Computed values

V6WSi (Pm-3, no. 200), Vac_V^{0} center, 32-atom cell, from the pure elements / MACE-MPA-0 (machine-learned potential) / formation energy: 2.80 eV
cubic Laves phase YbFe2, V_Fe^{0} center, 24-atom cell, Yb-rich / HSE06 (remark: doubtful: it includes the strain energy of another functional's geometry) / formation energy: 0.77 eV
Sc6NiGa2 (P-62m, no. 189), V_Sc^{0} center (14-fold site), 27-atom cell, from the pure elements / PBEsol / formation energy: 1.88 eV
Al7P3As3Sb (Imm2, no. 44), V_P^{0} center (site 1 of 3), 28-atom cell, from the pure elements / HSE06 (remark: doubtful: it includes the strain energy of another functional's geometry) / formation energy: 4.30 eV
TaWMo2Se8 (Cm, no. 8), Mo_i^{0} center, 24-atom cell, from the pure elements / HSE06 (remark: doubtful: it includes the strain energy of another functional's geometry) / formation energy: 1.30 eV
Mo2CSi (P-6m2, no. 187), H_i^{0} center, 36-atom cell, from the pure elements / LDA (remark: doubtful: it includes the strain energy of another functional's geometry) / formation energy: -0.12 eV
Sc2ZrCoCu2Al3 (Amm2, no. 38), Cu_Sc^{0} center, 36-atom cell, from the pure elements / r²SCAN+rVV10 (remark: doubtful: it includes the strain energy of another functional's geometry) / formation energy: 2.07 eV
Ni9Ga2As (P4/mmm, no. 123), Ni_Ga^{0} center, 48-atom cell, from the pure elements / PET-OMat-S (machine-learned potential) / formation energy: 1.52 eV